DFT results

crystal & space group & functional & shear modulus [GPa] & modulus of elasticity [GPa] \\
\hline
Ti3B2C2 & R-3m & GGA-PBEsol & 226 & 527 \\